DFT results

crystal & symmetry & method & remark & energy of mixing from Mg3ZnS4 and Mg3ZnSe4 in the Cmmm structure [meV/atom] \\
\hline
Mg3ZnSeS3 & Amm2 & DFT (PBEsol) & doubtful: the cell and its end members may not have kept one structure & 15.59 \\